Simulation summary

Within r²SCAN ΔSCF on r²SCAN+rVV10 geometries, a C atom (in C5H9O2; bonded to 2 O and C) of reacted tBuCOOH (split into C5H9O2 (on Si) and H (on O)) on dried a-SiO$_{2}$ with strained, exposed Si atoms and 1.4 free OH groups per nm² (coverage 0.69 × 10¹⁴ cm⁻²) (remark: not checked against measurements; one small patch, and a learned potential made the glass; the surface is metastable, as it has a lower form; other products may be lower; less sure, as electrons probably drifted into a level that the hole pulls down) is found to have a core-level C 1s binding-energy shift (relative to C bonded to 2 O and C in gaseous tBuCOOH) of 0.17 eV and a final-state (screening) part of the C 1s shift (relative to C bonded to 2 O and C in gaseous tBuCOOH) of -0.97 eV.